| Crystal | Functional | Remark | Standard electrode potential vs SHE [V] |
|---|---|---|---|
| aqueous half-reaction [SnF4(OH)2]²⁻ + 2 H⁺ + 2 e⁻ ⇌ [SnF4]²⁻ + 2 H2O | r2SCAN-D4/SMD//B3LYP-D4 with no outer waters | the same calculation in ωB97M-V/SMD missed its lab check; the method's mean absolute error on like measurements is 0.26 V | -0.18 |